Computed values

Within r2SCAN, IrLaK3O6 [R-3c, No. 167] is found to have a theoretical density of 4.85 g/cm3 and a cohesive energy per atom of 4.65 eV per atom.
VCoP [Pnma] was studied in r2SCAN, where its theoretical density equals 6.85 g/cm3, its decomposition energy ΔE_d (compound minus competing phases) equals -151 meV/atom, its cohesive energy per atom equals 5.10 eV per atom and its density of states at the Fermi level equals 0.07 per eV per atom.
Within r2SCAN+rVV10, In3Se2 [R-3m, No. 166] is found to have a theoretical density of 6.33 g/cm3, a decomposition energy ΔE_d (compound minus competing phases) of 40 meV/atom, a cohesive energy per atom of 3.15 eV per atom and a density of states at the Fermi level of 0.24 per eV per atom.
Within r2SCAN+U, Mn3(AsO4)2 (manganese orthoarsenate) [P2_1/c, No. 14] is found to have a theoretical density of 4.28 g/cm3 and a decomposition energy ΔE_d (compound minus competing phases) of -17 meV/atom.